DFT results

crystal & symmetry & method & result & expt. \\
\hline
SrMgO2 & R-3m & SevenNet-l3i5 (machine-learned potential) & elastic stiffness constant C44 59.15 GPa; ν_VRH 0.283; longitudinal wave speed c_L in a polycrystal 5.778 km/s; polycrystalline transverse sound velocity 3.177 km/s; Debye temperature from elastic constants 443.2 K & - \\
NiRh4Al5 intermetallic & P4/m, No. 83 & PET-OMat-S (machine-learned potential) & elastic stiffness constant C44 107.6 GPa; ν_VRH 0.392; longitudinal wave speed c_L in a polycrystal 5.585 km/s; polycrystalline transverse sound velocity 2.356 km/s; Debye temperature from elastic constants 335.1 K & - \\
Pt8Ga2Te & P4/mmm & SevenNet-0 (machine-learned potential) & elastic stiffness constant C44 17.11 GPa & - \\
wurtzite InP & P6_3mc, No. 186 & PET-OMat-S+D3(BJ) (machine-learned potential) & elastic stiffness constant C44 26.34 GPa; ν_VRH 0.290; Vickers hardness predicted by an empirical model 4.694 GPa; longitudinal wave speed c_L in a polycrystal 4.709 km/s; polycrystalline transverse sound velocity 2.562 km/s; Debye temperature from elastic constants 288.9 K & InP (F-43m): Poisson's ratio 0.36, microindentation hardness 4.1 GPa, longitudinal speed of sound 5.13 km/s, transverse speed of sound 3.08 km/s, Debye temperature 420 K \\
dhcp Pd & - & GFN1-xTB (tight binding) & elastic stiffness constant C44 14.83 GPa & - \\
2H-GaSb & - & PBE & elastic stiffness constant C44 23.17 GPa; ν_VRH 0.242; Vickers hardness predicted by an empirical model 4.223 GPa; longitudinal wave speed c_L in a polycrystal 3.937 km/s; polycrystalline transverse sound velocity 2.297 km/s; Debye temperature from elastic constants 244.1 K & GaSb (F-43m): longitudinal speed of sound 4.26 km/s (298 K), transverse speed of sound 2.52 km/s, Debye temperature 265 K; GaSb (sphalerite, F-43m): Knoop hardness 4.48 GPa (varies by 0.27 GPa with indenter orientation); GaSb (zincblende, F-43m): Poisson's ratio 0.31 \\
titanium niobium aluminum carbide (Ti3Nb3Al2C4) & P3m1, No. 156 & PET-MAD-S 1.6 (machine-learned potential) & elastic stiffness constant C44 152.6 GPa & - \\
Fe2Co3Ni intermetallic & P3m1, No. 156 & EAM (force field) & elastic stiffness constant C44 42.74 GPa & - \\
rhombohedral NbKO3 & - & MACE-MPA-0 (machine-learned potential) & elastic stiffness constant C44 25.88 GPa; ν_VRH 0.361; longitudinal wave speed c_L in a polycrystal 5.549 km/s; polycrystalline transverse sound velocity 2.589 km/s; Debye temperature from elastic constants 362.5 K & - \\
fcc Ti & - & vdW-DF & elastic stiffness constant C44 57.14 GPa & - \\
Al2Ga2N3P & P3m1, No. 156 & PET-OMat-S (machine-learned potential) & elastic stiffness constant C44 71.83 GPa & - \\
aluminum boride (AlB2) & P6/mmm, No. 191 & PET-OMAD-S (machine-learned potential) & elastic stiffness constant C44 26.81 GPa & - \\